Computed values

compound; symmetry; case; functional; remark; result
Fe2Si3; P-4c2; +1.5% uniaxial strain along [100], other dimensions held; GGA-PBEsol; -; calculated band gap 0.2 eV
barium strontium hafnium oxide (BaSrHf₂O₆); P4/mmm, tetragonal; +1.2% uniaxial strain along [110]; GGA-PBEsol; -; "energy relative to the unstrained cell 0.728 meV/atom; uniaxial stress, positive in tension 3.588 GPa"
Ta2W3VC6; Cm; -; r²SCAN; -; volume 11 Å³/atom
tungsten tantalum silicide (W₂TaSi₆); Fmmm, orthorhombic; -; GGA-PBE; -; formation energy -0.4 eV/atom
hafnium tungsten oxide (HfWO₄); P4/mmm, tetragonal; -; GGA-PBE; -; formation energy -2.4 eV/atom
Al8C3Sn3; C2/m; -; GGA-PBEsol; -; "density 4.170 g/cm³; mean distance to the nearest neighbour 2.150 Å; lattice constant a 21.89 Å; lattice constant b 3.255 Å; lattice constant c 7.117 Å; β of the conventional cell 107.3 °"
lanthanum iron oxide (La₂FeO₄); Fmmm, orthorhombic; -; MACE-MPA-0 (machine-learned potential); "not the ground state; doubtful"; volume 14 Å³/atom
ordered Zn₀.₅Hg₀.₅S; P3m1, trigonal; -; PET-OMat-S (machine-learned potential); -; lowest optical phonon at the zone centre (negative if imaginary) 44.19 cm⁻¹
Ge4SSe2Te; Pm; +2% biaxial strain in the (001) plane, other dimensions held; rev-vdW-DF2; -; "hole mass (harmonic mean over directions) 0.892 m_e; energy relative to the unstrained cell 4.982 meV/atom; mean in-plane stress, positive in tension 1.647 GPa"
GeSi2O6; C222; +1% uniaxial strain along [100], other dimensions held; HSE06@PBE; -; calculated smallest direct gap 6.704 eV
CPtSiSn; P3m1, trigonal; -; vdW-DF2; -; calculated band gap 0.0 eV
magnesium sulfide (MgS); P6₃mc, hexagonal; +1.5% biaxial strain in the (0001) plane; PET-MAD-S 1.6 (machine-learned potential); -; "energy relative to the unstrained cell 3.334 meV/atom; mean in-plane stress, positive in tension 1.548 GPa"